When ZnTe (F-43m) with 6.25% of the Te atoms replaced by I (1.1×10²¹ cm⁻³) (periodic array of neutral dopants, at the undoped r2SCAN+rVV10 lattice, no spin-orbit coupling) is calculated with DFT-r2SCAN (remark: the same calculation in HSE06 missed its lab check), the rigid-band blue shift of the absorption edge of the undoped host at the same electron density is 0.777 eV, the m*_opt (undoped host, rigid bands, same electron concentration) is 0.283 m_e and the unscreened plasma frequency ħω_p (rigid-band model of the undoped host, same electron density) is 2.33 eV.